Simulation summary

Formula & Symmetry & System & Theory & Result \\
\hline
rhombohedral ordered Mg₀.₇₅Zn₀.₂₅O & R3̄m, #166 & under uniaxial strain of +0.5% in the [0001] direction & PBE & volume 9.8 Å³/atom \\
orthorhombic TaMo₂TiO₈ & Pmm2, #25 & - & LDA+U & density of states within about 0.4 eV of the Fermi level 0.295 states/eV per atom \\
tetragonal Fe₂SrAs₂ & I4/mmm, #139 & - & PBEsol & resistivity times mean free path, ρλ (along c) 19.22 10⁻¹⁶ Ω m² \\
monoclinic GaZn₂AgO₄ & P2/m, #10 & under uniaxial strain of +2.4% in the [001] direction & LDA & mean electron effective mass 0.39 m_e \\